Computed values

| compound | system | functional | net Bader charge of the adsorbate [e] | change in work function due to adsorption [eV] | largest harmonic frequency of the adsorbed species [cm^-1] |
|---|---|---|---|---|---|
| NHNH on O-precovered Ru(0001) (11.8 O/nm²) | 1.02 nm² cell | rev-vdW-DF2 | -0.37 | -0.68 | 3273 |